DFT results

Pb substituting for In in Pd2InS3 in P-3m1 (1 in 6) was studied in DFT-r2SCAN, where its lattice constant a equals 7.204 Å, its lattice constant c equals 5.144 Å, its mean distance from the doped site to its 6 nearest neighbours equals 2.892 Å and its change in volume per atom equals 1.373 %.
YScIr6B in F-43m was studied in DFT-r2SCAN, where its density of states within about 0.4 eV of the Fermi level equals 0.456 states/eV per atom, its shear modulus (Hill average) equals 133.0 GPa, its Young's modulus (Hill average) equals 339.5 GPa, its energy of mixing from Sc2Ir6B and Y2Ir6B in the Fm-3m structure equals 12.40 meV/atom, its Poisson's ratio (Hill average) equals 0.276 and its longitudinal speed of sound in a polycrystal equals 5.158 km/s.
Within GFN1-xTB (tight binding), Ge3C5 in Cm is found to have a volume of 11 Å³ per atom.
Within BEEF-vdW, a neutral Y monovacancy in CoSb$_{2}$Y in P4/nmm (32-atom cell, from the pure elements) (remark: doubtful: it includes the strain energy of another functional's geometry) is found to have a formation energy of 3.1 eV.
Within SevenNet-0 (machine-learned potential), the RuTa$_{5}$W$_{4}$(110) surface in P4/mmm (4.5 Å film) is found to have a surface energy of 2.5 J/m².
The (11-20) surface of BaMnWO6 in P312 (10.2 Å film) was studied in DFT-r2SCAN, where its surface energy equals 0.9 J/m².
Within LAK, a Ga atom occupying a B lattice site (site 1 of 3) in B$_{4}$MoNbW$_{2}$ in Amm2 (1 in 12) is found to have a density of states within about 0.4 eV of the Fermi level of 0.368 states/eV per atom.
the L10 AuCu(101) surface (19.9 Å film) was studied in WC, where its density of states within about 0.2 eV of the Fermi level equals 0.281 states/eV per atom.